{"compound": "As2Ga3Sb", "space_group": "I-4m2, No. 119", "method": "LDA", "mean atomic volume [A^3/atom]": 24.0}
{"compound": "indium gold oxide (InAuO)", "space_group": "Cmme, No. 67", "method": "r2SCAN", "mean atomic volume [A^3/atom]": 20.4}
{"compound": "Hf2ZrSiO8", "space_group": "C222", "method": "MACE-MPA-0 (machine-learned potential)", "formation energy from the elements [eV per atom]": -3.34}
{"compound": "indium gallium arsenide (In2Ga3As5)", "space_group": "R3m, No. 160", "method": "LDA", "mean atomic volume [A^3/atom]": 24.4}
{"compound": "scandium indium nitride (Sc3In2N5)", "space_group": "I4/mmm, No. 139", "method": "PBE", "formation energy from the elements [eV per atom]": -0.95}
{"compound": "GaAlP2", "space_group": "P-4m2", "system": "on the lattice of GaAlAs2", "method": "LDA", "mean nearest-neighbour (NN) spacing [Å]": 2.437, "mean P-site bond distance (CN = 4) [Å]": 2.438}
{"compound": "Ge2Hf2SSe", "space_group": "P4mm, No. 99", "method": "PET-OMAD-S (machine-learned potential)", "mean atomic volume [A^3/atom]": 17.6}
{"compound": "Sc-Hf compound ScHf5", "space_group": "P-62m, No. 189", "method": "r2SCAN", "N(E) within ~0.2 eV of EF [states/eV per atom]": 0.619}